Computed values

[ωB97M-V/SMD//B3LYP-D4] OH⁻ attack on SiH(SiH3)2-H (a cluster representing silicon) with Si–H cleavage in water, plus 6 explicit H2O, etchant conc. 1 M, proceeding associatively (remark: this method missed its lab check): Eel(reactant complex) − Eel(separated reactants) = -17.9 kJ mol⁻¹, electronic energy of the first saddle point (Si–O bond formation) measured from the separated reactants = -2.6 kJ mol⁻¹, electronic energy of the intermediate adduct with respect to the isolated reactants = -24.6 kJ mol⁻¹, electronic energy at the second saddle point (breaking Si···H bond, transfer of H) with the separated reactants taken as zero = 23.6 kJ mol⁻¹, Eel(product complex) − Eel(separated reactants) = -84.9 kJ mol⁻¹
[ωB97M-V/SMD//B3LYP-D4] Si-O bond breaking by OH⁻(aq) in SiO2 modeled as a Si(OH)3-OSiH3 cluster, plus 2 explicit H2O, etchant conc. 1 M, proceeding associatively (remark: this method missed its lab check): Eel(reactant complex) − Eel(separated reactants) = -89.6 kJ mol⁻¹, electronic energy of the first saddle point (Si–O bond formation) measured from the separated reactants = -42.8 kJ mol⁻¹, electronic energy of the intermediate adduct with respect to the isolated reactants = -84.5 kJ mol⁻¹, Eel(TS2, Si–O cleavage) − Eel(separated reactants) = -58.9 kJ mol⁻¹, Eel(product complex) − Eel(separated reactants) = -95.4 kJ mol⁻¹
[ωB97M-V/SMD//B3LYP-D4] aqueous oxidation of the Si-Sb bond of SiH2(OH)-SbH2 (a cluster model of antimony-doped silicon) by H2O2, stepwise oxidation mechanism, 3 additional explicit waters, etchant concentration 1 mol/L (remark: this method missed its lab check): Eel(reactant complex) − Eel(separated reactants) = -33.8 kJ mol⁻¹, ΔE_elec of TS1 (Si–O formation, H transfer) vs. separated reactants = 23.3 kJ mol⁻¹, ΔEel (separated reactants → INT1 adduct) = 18.4 kJ mol⁻¹, Eel(TS2, Si–Sb cleavage) − Eel(separated reactants) = 27.3 kJ mol⁻¹, E_elec rel. to isolated reactants (2nd intermediate, bond broken, new group on centre) = 10.4 kJ mol⁻¹, electronic energy of the third transition state relative to the separated reactants (Sb-O forms, O-O breaks and H transfer) = 35.2 kJ/mol
[ωB97M-V/SMD//B3LYP-D4] the aqueous cleavage of the Ge-Ge bond of GeH2(GeH3)-GeH3 (a cluster model of germanium) by acid hydrolysis with H3O⁺, 3 further explicit waters, etchant at 1 mol/L, direct path with no adduct (remark: this method missed its lab check): Eel(reactant complex) − Eel(separated reactants) = -27.8 kJ mol⁻¹, electronic energy of the transition state relative to the separated reactants (Ge-O forms, Ge-Ge breaks and 2 H transfers) = 138.9 kJ/mol, Eel(product complex) − Eel(separated reactants) = -11.5 kJ mol⁻¹